With rev-vdW-DF2, we obtain for SiCl2OC(CH3)(CHC(CH3)(O)) adsorbed on Si-terminated NiSi2(111) a longest intra-adsorbate Si-Cl bond length of 2.09 angstrom.